First-principles data

[PBEsol on r2SCAN+rVV10 geometries] 8-cation-layer α-Al2O3(01-12) slab (corundum, R-3c) in vacuum, pristine surface, indexed using lattice parameters 4.8, 4.8 and 13.0 Å (remark: not checked against measurements): surface energy (mean of both faces) = 1.83 J/m², energy relative to the bulk α (corundum, R-3c) phase = 347.9 meV per cation, magnitude of the difference between its faces' vacuum levels = 0.00 eV
[rev-vdW-DF2] titanium monosilicide(1 1 1) slab in Pnma, outer planes as cut: Ti/Si/Ti/Ti at depths of 0.0/0.1/0.4/0.7 Å, axes: 6.5 × 3.6 × 5.0 Å (remark: not checked against measurements): surface energy (at mid-range chemical potentials) = 2.48 J/m², surface energy (Si-poor limit) = 2.40 J/m², surface energy (Si-rich limit) = 2.56 J/m²
[PBEsol on r2SCAN+rVV10 geometries] free-standing HfO2 slab (parent phase: tetragonal P42/nmc, orientation: (100), cation layers: 8), Miller indices refer to a 3.6 × 3.6 × 5.2 Å cell, 1 O per 37 Å² cell on each surface replaced by 2 Cl each (remark: not checked against measurements; it may have no barrier to the lower form; only metastable): surface energy (mean of both faces, relative to the crystal and free HCl and H2O at 0 K) = 0.51 J/m², energy relative to the bulk monoclinic (P21/c) phase and free HCl and H2O at 0 K = 282.0 meV per cation, magnitude of the difference between its faces' vacuum levels = 0.00 eV
[PBEsol in Quantum ESPRESSO on r2SCAN+rVV10 geometries] free-standing (010) slab of antipolar orthorhombic (Pbca) Hf0.5Zr0.5O2 with 6 cation layers, indexed on a 10.0 × 5.2 × 5.1 Å cell, Hf and Zr in alternate planes, in-plane lattice relaxed, with areas as cut, bare (remark: not checked against measurements): surface energy (mean of both faces) = 1.67 J/m²
[optB88-vdW//rev-vdW-DF2] niobium trialuminide(1 0 1) slab in I4/mmm, outer planes as cut: Al/Al/Nb/Al at depths of 0.0/0.9/1.8/2.6 Å, axes: 3.8 × 3.8 × 8.6 Å (remark: not checked against measurements): surface energy (at mid-range chemical potentials) = 1.87 J/m²
[PBEsol on r2SCAN+rVV10 geometries] vacuum-separated ZrO2 (001) slab containing 6 cation layers and constructed from the monoclinic structure (space group P21/c), surface loading of 2 H2O for every 27 Å² of each face (remark: the same calculation in r2SCAN+rVV10 missed its lab check): surface energy (mean of both faces, relative to the crystal and free H2O at 0 K) = -0.14 J/m², energy change from the bare film (per H2O taken up, negative if favorable) = -1.411 eV
[rev-vdW-DF2] TaSi2 in P6422, (10-11) surface, outer planes as cut: Si/Si/Si/Si at depths of 0.0/0.6/0.7/1.3 Å (remark: not checked against measurements): surface energy (at mid-range chemical potentials) = 2.21 J/m², surface energy (Si-poor limit) = 2.33 J/m², surface energy (Si-rich limit) = 2.09 J/m²
[PBEsol] Al in Fm-3m, (223) surface, unreconstructed, vicinal to (111) (remark: not checked against measurements): surface energy = 1.08 J/m²; vs measured: Al (fcc, Fm-3m): mean surface energy 1.169 J/m² (polycrystal, ultrasonic measurement)